- methylated a-SiO2 slab modeling SiOCH, bearing 2.8 Si-CH3 groups and 1.4 OH groups per nm², reaction HCOOH → O2CH* + H* (by O-H scission, opening one of the surface's Si-O bonds), 1.45 nm² cell, gas at 10 Pa: transition-state theory on r2SCAN+rVV10 (remark: this method missed its lab check on sticking probabilities; one patch of a glass that a learned potential made; the product can fall back, so it assumes a further step that takes 1 s; the slab may have a lower form; with estimated vibrations) log₁₀ of the net reaction rate per surface site (s⁻¹) at 150 °C, side reactions ignored -17.7, log₁₀ of the net reaction rate per surface site (s⁻¹) at 250 °C, side reactions ignored -17.1, log₁₀ of the net reaction rate per surface site (s⁻¹) at 350 °C, side reactions ignored -16.7, log₁₀ of the net reaction rate per surface site (s⁻¹) at 450 °C, side reactions ignored -16.3